First-principles data

[rigid-ion Morse (force field)] BaSrZrSnO6 (Pmmm, No. 47): bulk modulus = 166 GPa
[MACE-MPA-0 (machine-learned potential)] Pt5Ni3 (Cmm2, No. 35) (remark: without LO-TO splitting): highest optical phonon frequency at Γ = 212 1/cm
[PBE] Ni3Sn2Sb2 (C2/m, No. 12), +2% biaxial strain in the (100) plane, other dimensions held: calculated energy band gap = 0.00 eV
[PBEsol] WMoSe4, sheet, +2% biaxial strain in its plane: electron affinity (EA) = 3.95 eV
[GW (G₀W₀@PBEsol)] zinc-blende SiGe (F-43m), at 4 GPa: calculated direct band gap = 3.157 eV
[PBEsol] HfVTi2O8 (Cmm2), +1% biaxial strain in the (100) plane: maximum first-shell bond length around hafnium = 2.093 Å, out-of-plane strain normal to (100) = -0.533 %
[r²SCAN] In2GaAlAs4 (Cm, No. 8): lattice constant a = 13.79 Å, unit-cell parameter b = 4.155 Å, unit cell dimension c = 7.225 Å, theoretical density = 5.100 g/cm^3, mean nearest-neighbour distance = 2.502 Å, interaxial angle β in the conventional cell = 99.89 deg
[PBE] ScYO3 (P63/mmc, No. 194) (remark: doubtful): harmonic average of the effective mass of holes over crystal directions = 2.198 m_0
[revTPSS] PtPd2NiSi4 (Pm, No. 6): density of states within about 0.2 eV of the Fermi energy = 0.261 states/eV per atom
[PBEsol] PbRuO3Te (Amm2, No. 38): density of states within about 0.2 eV of the Fermi energy = 0.547 states/eV per atom, spin polarization around the Fermi energy = 1.87 %, maximum site-projected spin moment = 0.571 μ_B
[LDA] wurtzite MgTe (P63mc), at 1.5 GPa: calculated direct band gap = 2.313 eV; vs expt.: MgTe (β, wurtzite, P63mc) at ambient pressure: band gap 3.49 eV (direct)
[PBE+D3] rock-salt indium monotelluride: density of states within about 0.2 eV of the Fermi energy = 0.487 states/eV per atom, average Fermi velocity = 9.496 10⁵ m/s, directionally averaged bare plasma frequency = 6.608 eV, mean ρ0 × λ over crystal directions = 11.97 10⁻¹⁶ Ω m²